At the r²SCAN level, Ag2InAlO4 (P-3m1) shows a shear modulus μ of 39 GPa and an elastic modulus (E) of 107 GPa.
According to HSEsol, of the electrons alone, at long wavelengths, Cu2CdTiSe4 (Pmn21) has a refractive index anisotropy (Δn) of 0.111 and a refractive index (RI) of 2.911.